Computed values

SnHgS2 [P-3m1], Pb substituting for Sn, 1 in 9 | MACE-MPA-0+D3(BJ) (machine-learned potential) | substitution energy E_sub 0.7 eV
CuMnZrS₄ [#74], Te incorporated on the S sublattice (next to 1 Cu, 1 Mn and 2 Zr), 1 of 16 replaced | DFT (r2SCAN) | substitution energy E_sub 1.4 eV
Ba₅Nb₄O₁₅ [#164], Ru incorporated on the Nb sublattice (6-fold site), 1 of 4 replaced | SevenNet-l3i5 (machine-learned potential) | substitution energy E_sub 6.4 eV
LiCa₂NSe [#123], Ge incorporated on the N sublattice, 1 of 8 replaced | r2SCAN+rVV10 (remark: doubtful: it includes the strain energy of another functional's geometry) | substitution energy E_sub 4.4 eV